DFT results

hexagonal MnCoGe, +3% [11$\bar{2}$0] uniaxial strain
functional: HSE
frequency of the lowest Γ-point optical mode (negative values denote imaginary frequencies): 48.72 cm-1

Ga$_{5}$PAsSb$_{3}$ [R3m, #160], under uniaxial strain of +1.5% in the [11$\bar{2}$0] direction, other dimensions fixed
functional: r²SCAN
frequency of the lowest Γ-point optical mode (negative values denote imaginary frequencies): 37.53 cm-1